First-principles data

TiPtSi2 (space group Pmn21) by PET-MAD-S 1.6 (machine-learned potential) => ΔHf -0.59 eV per atom